trigonal PtSeTe [P3m1, #156], Bi_Te defect, sublattice concentration 1/9 / DFT (PBEsol) / lattice constant a: 3.919 Å / lattice constant c: 4.965 Å / mean distance from the doped site to its 3 nearest neighbours: 2.748 Å / change in volume per atom: 0.538 %
tetragonal PbSiC2 [P-4m2, #115], V_Si^× defect, vs. pure elements, 32 atoms/cell / r2SCAN meta-GGA (remark: doubtful: it includes the strain energy of another functional's geometry) / formation energy: 6.99 eV
rhombohedral Ti4C3N(11-20) slab [R-3m, #166], t_film = 4.6 Å / r2SCAN meta-GGA / work function: 3.94 eV
rhombohedral LiCl [R-3m, #166], Zn_Li defect, (111)-oriented, in-plane biaxial strain of +1%, 1 of 16 sites doped / DFT (PBEsol) / net spin moment of the cell: 1 μB / largest spin moment on one atom: 0.423 μB
monoclinic ordered Sn0.25Ge0.125Si0.625 [Pm, #6], Al_Ge defect, sublattice concentration 1/4 / DFT (PBE) / lattice constant a: 5.822 Å / lattice constant b: 4.090 Å / lattice constant c: 8.198 Å / mean distance from the doped site to its 4 nearest neighbours: 2.515 Å / change in volume per atom: 0.293 %
LiBC5 [Amm2], (010) surface, 7.6 Å film / DFT (PBE) / surface energy: 3.17 J/m2
Pt2Pd3, (100) film, about 8 Å thick ({211} on the underlying cubic axes) / DFT (PBE) / lattice constant a: 2.789 Å / lattice constant b: 6.852 Å / mean distance to the nearest neighbour: 2.709 Å / height between the outermost atoms: 7.003 Å
trigonal Te(0001) slab [P3121, #152], t_film = 8.0 Å / r2SCAN meta-GGA / work function: 4.68 eV; vs experimental value: Te (P3121): work function = 5 eV (photoelectric)
rhombohedral ScAlO3(11-20) slab [R3c, #161], t_film = 7.6 Å / DFT (PBEsol) / electron affinity: 2.90 eV
monoclinic MnPS3 [C2/m, #12], freestanding sheet, 1 monolayer / rev-vdW-DF2 (remark: not the ground state) / mean distance to the nearest neighbour: 2.155 Å / height between the outermost atoms: 3.243 Å / lattice constant a: 6.027 Å
alpha-PbO2-type GeO2(010) slab [Pbcn, #60], t_film = 13.5 Å / DFT (PBE) / mean distance to the nearest neighbour: 1.864 Å / distance between the film's outermost nuclei: 12.55 Å / shortest distance between two atoms: 1.809 Å
monoclinic HfSSe [P21/m, #11], freestanding sheet, N = 2 layers / r2SCAN meta-GGA / electron affinity: 5.08 eV